Calculated properties

* rhombohedral Cs4BiVCl12 (space group R-3m): PBE (remark: doubtful) electronic density of states near the Fermi level (within about 0.4 eV) 0.372 states/eV per atom
* trigonal Mo7CrN8 (space group P3m1): PBEsol volume per atom 9.6 A^3/atom
* tetragonal HfCr2N3 (space group I4/mmm), constrained to the HfTi2N3 lattice: PBE electronic density of states near the Fermi level (within about 0.2 eV) 0.302 states/eV per atom, spin polarization around the Fermi energy 24.15 %, maximum local spin moment 2.695 μ_B
* orthorhombic NaLaZr2O6 (space group Imm2): PBE0@PBE theoretical lowest direct band-gap energy E_dir 6.418 eV
* NiO (space group P42/mmc): rigid-ion Morse (force field) softest optical mode frequency at q = 0 (negative if unstable) 99.33 cm^-1
* orthorhombic Pb2SnTiO6 (space group Pmm2), [100], [001] shear strain component = +4.5%: PBEsol m_e* 0.71 m_e
* rhombohedral Zn2SnGeO6 (space group R3), biaxially strained by +1% in the (0001) plane: rigid-ion Morse (force field) strain energy per atom 2.635 meV per atom, average in-plane normal stress (+ tensile, − compressive) 4.002 GPa
* trigonal Sr3Hf2NbO9 (space group P-3m1): SevenNet-0 (machine-learned potential) isotropic shear modulus μ (Hill approximation) 72.61 GPa, Hill-averaged Young's modulus 188.8 GPa, single-crystal elastic constant C11 248.7 GPa, single-crystal elastic constant C12 103.8 GPa, single-crystal elastic constant C13 119.1 GPa, single-crystal elastic constant C33 234.1 GPa